Q: What does linear response in PBEsol give for ScBe in Pm-3m?
A: The electron-phonon coupling λ is 0.51.

Task: estimate the r²SCAN+rVV10 result for rhombohedral sodium niobate (NaNbO3) in No. 160.
Answer: static dielectric constant 63
As measured, NaNbO3 (perovskite, Pbcm) has a static permittivity of 350.

Q: What does optB86b-vdW give for trigonal Sn2Sb2PoTe4 in No. 164?
A: The magnetic moment is 0.0 μB/atom.

Q: What does r²SCAN+rVV10 give for orthorhombic Ta3WBC3 in No. 63?
A: The density is 14.77 g/cm³, the energy above competing phases is -32 meV/atom, the cohesive energy is 8.53 eV/atom and the states at Fermi level is 0.21 per eV per atom.

Task: estimate the a learned potential, Reuss's bound at 300 K, on a structure that the potential relaxed and DFT didn't result for cubic Ca2La2Sb3 in No. 199.
Answer: Reuss bulk modulus at 300 K by a learned potential 49.5 GPa

Q: What does HSE06 hybrid DFT give for HfTiO4 in Cmm2?
A: The calculated least direct gap is 4.47 eV.

Q: What does r²SCAN+rVV10 give for rhombohedral CaCdCl4 in No. 166?
A: The magnetic moment is 0.0 μB/atom.

Task: estimate the r²SCAN+rVV10 result for tetragonal ScCuAs2 in No. 129.
Answer: magnetic moment 0.0 μB/atom

Task: estimate the r²SCAN+rVV10, from the Fermi surface result for monoclinic PdHf2Se6 in No. 12.
Answer: mean plasma frequency 2.29 eV

Task: estimate the r2SCAN meta-GGA result for monoclinic LaCF in No. 12.
Answer: density 5.67 g/cm³, energy above competing phases -33 meV/atom, cohesive energy 6.36 eV/atom and states at Fermi level 0.26 per eV per atom

Q: What does r2SCAN meta-GGA give for cubic CaYHg2 in No. 225?
A: The density is 8.59 g/cm³, the energy above competing phases is 13 meV/atom, the cohesive energy is 2.39 eV/atom and the states at Fermi level is 0.57 per eV per atom.

Task: estimate the HSE06 hybrid DFT result for AgI3O8 in I-4.
Answer: calculated band gap 3.6 eV